When Ti2Zr2N3 (space group C2/m, no. 12) is calculated with r2SCAN, the calculated energy band gap is 0.00 eV.
When the (100) surface of Cd4SSe2Te (space group I-42m) (9.2 Å film) is calculated with PET-OMAD-S (machine-learned potential) (remark: doubtful: the cell's symmetry or starting geometry may have kept it from a lower structure), the surface energy per unit area is 0.66 J m-2.
We ran PBEsol on the F_O defect (site 3 of 6) in VZnSc2O6 (space group P1, no. 1) (substitution level 1/18) and found that its total spin moment per cell is 4 μB and its maximum site-projected spin moment is 1.106 μB.
We ran HSE06 on a (11-20) slab of SnAlO3 (space group P-31m, no. 162) (d_slab = 5.0 Å) and found that its calculated minimum direct band gap is 3.940 eV.
We ran r2SCAN-L on PdNa2H6 (space group Fm-3m, no. 225) and found that its calculated minimum direct band gap is 3.820 eV.
When the P_S defect (site 2 of 6) in ScAs3S6 (space group P2_1/m, no. 11) (substitution level 1/24) is calculated with HSE06+D3(BJ), the calculated maximum bandgap in the neighbourhood of the Fermi energy is 0.797 eV, the calculated HOMO-LUMO energy gap ΔEHL is 0.797 eV, the total spin moment per cell is 1 μB and the maximum site-projected spin moment is 0.322 μB.
We ran r2SCAN on the neutral Vac_Zn defect (site 1 of 2) in Zn3Rb2O4 (space group C2/c, no. 15) (calculated in a cell of 36 atoms) and found that its mean outward relaxation of the nearest neighbours around the defect is 0.408 angstrom and its maximum change in position of a host atom is 0.511 angstrom.
When the Ag_Pd defect in Pd2Pt5Mg (space group C2/m, no. 12) (substitution level 1/8) is calculated with PBEsol, the D(E) averaged from about 0.4 eV below to about 0.4 eV above EF is 0.924 states/eV per atom.
When Mg4Ga3InZn8 (space group P-1, no. 2) is calculated with r2SCAN+D3(BJ), the D(E) averaged from about 0.4 eV below to about 0.4 eV above EF is 0.306 states/eV per atom.
We ran HSE06 on a (010) slab of HfBa2OS3 (space group Immm, no. 71) (d_slab = 10.0 Å) and found that its nearest-neighbor distance averaged over all atoms is 2.550 angstrom, its film thickness (nucleus to nucleus) is 8.320 angstrom and its minimum interatomic distance is 2.068 angstrom.
When the neutral Cr_Cu defect in CuPt6Cr (space group Fm-3m, no. 225) (calculated in a cell of 32 atoms) is calculated with BEEF-vdW (remark: doubtful), the total spin moment per cell is 12.92 μB.
We ran N12 on the neutral Rb_i defect in ZnRb2Ge (space group Cmcm, no. 63) (calculated in a cell of 32 atoms) (remark: doubtful) and found that its total spin moment per cell is 0.248 μB and its maximum site-projected spin moment is 0.006 μB.
When a (100) slab of Sn2Ta (space group Fddd, no. 70) (d_slab = 8.4 Å) is calculated with HSE06, the calculated energy band gap is 0.00 eV.
When TiZr7Ni8 (space group I4/mmm, no. 139) is calculated with EAM (force field), the Hill shear modulus is 51.07 GPa, the Young's modulus E in the Hill approximation is 135.7 GPa, the largest normal-mode wavenumber at the simulation cell's Brillouin-zone center is 272.8 cm^-1, the Poisson's ratio (Voigt–Reuss–Hill average) is 0.328, the polycrystalline longitudinal elastic wave velocity vl is 5.063 km/s and the polycrystalline transverse sound velocity is 2.561 km/s.
We ran EV93 on the (100) surface of BaMgS2 (space group Pnma) (3.6 Å film) and found that its electron affinity χ is 2.28 eV.
We ran r2SCAN+SOC on the In_Sn defect (site 2 of 3) in Sn6Pd6Ca (space group C2/m, no. 12) (substitution level 1/12) (remark: doubtful: it includes the strain energy of another functional's geometry) and found that its ΔE_sub is -0.27 eV.